Simulation summary

| Crystal | Symmetry | Method | Result |
|---|---|---|---|
| tetragonal Sr4SnRuO8 | P4/mmm, no. 123 | r²SCAN | average volume per atom 14 Å3/atom |
| tetragonal KLiHgS2 | I-4m2, no. 119 | r2SCAN shifted to the HSE06 gap | static index of refraction (electronic only) 2.27; electronic dielectric constant 5.18; 589 nm refractive index 2.57; long-wavelength Δn 0.010; optical birefringence at 589 nm 0.039; threshold energy for direct absorption of 1 per micrometer 2.03 eV |
| KNa2Sn2Cl7 | Imm2 | HSE | calculated minimum direct band gap 2.50 eV; calculated fundamental gap including spin–orbit effects 2.34 eV; calculated direct band gap with SOC 2.34 eV |
| cubic MgIr2Ga | Fm-3m, no. 225 | r²SCAN | Ir 5d partial density of states at the Fermi level per eV per Ir atom 0.30; Ga 4s partial density of states at the Fermi level per eV per Ga atom 0.032; Ga 4p partial density of states at the Fermi level per eV per Ga atom 0.16 |
| B-type Sc2O3 | - | r2SCAN with spin–orbit coupling | valence-band spin splitting Δ_v 0.00 meV; k-linear spin-splitting coefficient of the valence band 0.00 eV Å; spin-orbit-induced spin splitting in the conduction band 0.00 meV; spin-splitting parameter α of the conduction band 0.00 eV Å |
| NaLiUS3 | P21/m | r2SCAN shifted to the HSE06 gap | calculated absorption threshold measured from the band-gap energy 0.10 eV; threshold energy for direct absorption of 10 per micrometer 2.94 eV; coefficient of direct absorption for 589 nm light 0.00 per μm; limiting efficiency of a 0.5-micrometre-thick solar cell based on the direct absorption spectrum 10.4 % |
| monoclinic Cu2CdSiSe3S | Cm, no. 8 | r²SCAN | main component V_zz of the EFG tensor at Si -0.33 ×10²¹ V/m²; η_Q(Si) 0.57; main component V_zz of the EFG tensor at S 9.51 ×10²¹ V/m²; η_Q(S) 0.15; magnitude of C_Q(S) 16.0 MHz; highest S NQR frequency 8.01 MHz |
| Rb2AgEuF6 | P-1 | r2SCAN shifted to the HSE06 gap | calculated absorption threshold measured from the band-gap energy 0.02 eV; threshold energy for direct absorption of 10 per micrometer 2.85 eV; coefficient of direct absorption for 589 nm light 0.00 per μm; limiting efficiency of a 0.5-micrometre-thick solar cell based on the direct absorption spectrum 7.7 % |